RPBE//rev-vdW-DF2 gives CHNH₂(a) → CNH₂(a) + H(a) on RuAl(110)-Al/Ru an Ea from the adsorbed reactant of 0.30 eV.
optB88-vdW//rev-vdW-DF2 gives the reaction Al(Me-amd)I* → Al(Me-amd)* + I* on Al/Cu-terminated θ-CuAl2(101) (Me-amd: N,N'-dimethylacetamidinate) (remark: the same calculation in rev-vdW-DF2 missed its lab check) an Ea from the adsorbed reactant of 0.25 eV.
optB88-vdW//rev-vdW-DF2 gives the reaction Ru(dmpd)2* → Ru(dmpd)* + dmpd* on Ru(0001) precovered with 7.5 O per nm² (1.59 nm² cell, dmpd: 2,4-dimethylpentadienyl) (remark: the same calculation in rev-vdW-DF2 missed its lab check on clean surfaces' barriers; the barrier may be far too high, as the path may not begin at the reactant's lowest pose; DFT didn't follow the whole path; the saddle is mainly another motion than the bond's breaking) an Ea from the adsorbed reactant of 0.99 eV.
optB88-vdW//rev-vdW-DF2 predicts that the reaction CH3CCH* → CH3CC* + H* on Al/Ni-terminated NiAl(110) precovered with 5.3 Al(CH3) per nm² (0.94 nm² cell) (remark: the same calculation in rev-vdW-DF2 missed its lab check on clean surfaces' barriers; the layer rearranges into a higher form than its reference, and a lower one may exist) has an Ea from the adsorbed reactant of 1.81 eV, an activation energy of the reverse reaction from the separately adsorbed products of 1.27 eV and a difference in gas-referenced transition-state energy between the covered and clean surfaces (covered − clean) of 0.56 eV.
r2SCAN+rVV10//rev-vdW-DF2 gives the reaction H2* → 2 H* on Si-terminated PtSi(011) (axes b < a < c) precovered with 15.8 Si per nm² (1.58 nm² cell) (remark: the same calculation in rev-vdW-DF2 missed its lab check on clean surfaces' barriers; the search may have missed a lower arrangement of the layer) an Ea from the adsorbed reactant of 0.63 eV and a saddle-point energy with respect to the gaseous reactant of 0.57 eV.
rev-vdW-DF2 predicts that the decomposition of SiF₃CH₃* into SiF₂CH₃* and F* over Ni/Si-terminated NiSi(010) (lattice constants ordered b < a < c) (remark: this method missed its lab check) has an Ea from the adsorbed reactant of 0.78 eV and a saddle-point energy with respect to the gaseous reactant of 0.51 eV.
r2SCAN+rVV10//rev-vdW-DF2 predicts that the reaction Co(tmeda)Cl2* → Co(CH3N(CH2)CH2CH2N(CH3)CH3)Cl2* + H* on Si-terminated CoSi2(111) precovered with 6.1 Co per nm² (1.49 nm² cell, tmeda: tetramethylethylenediamine) (remark: the same calculation in rev-vdW-DF2 missed its lab check on clean surfaces' barriers; an adsorbed state may be short-lived; the barrier may be too high, as the path starts above the reactants' lowest state; may include the slab's own magnetism) has an Ea from the adsorbed reactant of 1.26 eV.
optB88-vdW//rev-vdW-DF2 gives the reaction RhH(CO)4* → Rh(CO)4* + H* on Rh(111) (remark: the same calculation in rev-vdW-DF2 missed its lab check; a bond is so stretched that an adsorbate may be little more than its pieces; it probably has a faster way to split) an Ea from the adsorbed reactant of 0.03 eV.